r²SCAN run on ZrNi₄Si₂ (P4₂/mnm, no. 136), (201) facet, spin-unpolarized finished: vacuum work function = 4.52 eV